Simulation summary

compound & system & method & remark & result \\
\hline
an isolated pair of neutral He and Rb atoms & lowest electronic state found, relative to the separate atoms & scalar-relativistic ωB97M-V & not checked against measurements & interaction energy ΔE$_{int}$ at 0.07 Å 8898.9 eV; interaction energy ΔE$_{int}$ at 0.1 Å 5216.6 eV; interaction energy ΔE$_{int}$ at 0.125 Å 3629.9 eV; interaction energy ΔE$_{int}$ at 0.15 Å 2635.7 eV; interaction energy ΔE$_{int}$ at 0.2 Å 1517.4 eV; interaction energy ΔE$_{int}$ at 0.25 Å 961.1 eV \\
an isolated pair of neutral Ge and Kr atoms & lowest electronic state found, relative to the separate atoms & scalar-relativistic ωB97M-V & not checked against measurements & interaction energy ΔE$_{int}$ at 1.2 Å 63.36 eV; interaction energy ΔE$_{int}$ at 1.3 Å 43.18 eV; interaction energy ΔE$_{int}$ at 1.4 Å 29.46 eV; interaction energy ΔE$_{int}$ at 1.5 Å 20.13 eV; interaction energy ΔE$_{int}$ at 1.6 Å 13.78 eV; interaction energy ΔE$_{int}$ at 1.8 Å 6.472 eV \\
single gas-phase pair of neutral Ar and Ta atoms & ΔE = E$_{pair}$ − ΣE_atom, lowest electronic state identified & scalar-relativistic MP2 & not checked against measurements; lacks spin-orbit coupling, which matters here & interaction energy ΔE$_{int}$ at 1 Å 139.3 eV; interaction energy ΔE$_{int}$ at 1.1 Å 92.05 eV; interaction energy ΔE$_{int}$ at 1.2 Å 61.23 eV; interaction energy ΔE$_{int}$ at 1.3 Å 41.38 eV; interaction energy ΔE$_{int}$ at 1.4 Å 28.03 eV; interaction energy ΔE$_{int}$ at 1.5 Å 19.03 eV \\
single gas-phase pair of neutral Ar and Hf atoms & ΔE = E$_{pair}$ − ΣE_atom, lowest electronic state identified & scalar-relativistic r²SCAN & not checked against measurements; lacks spin-orbit coupling, which matters here & interaction energy ΔE$_{int}$ at 2.8 Å 0.272 eV; interaction energy ΔE$_{int}$ at 3 Å 0.171 eV; interaction energy ΔE$_{int}$ at 3.25 Å 0.104 eV; interaction energy ΔE$_{int}$ at 3.5 Å 0.061 eV \\